We ran DFT-PBEsol on a (001)-oriented surface of AuTeI in P2$_1$/c (10.7 Å film) and found that its electron affinity is 4.90 eV. When Ca-site Li (Li$_{Ca}$) in Ca$_2$NiH$_4$ in Cmmm (1 in 8) is calculated with DFT-PBEsol, the substitution energy is 0.82 eV.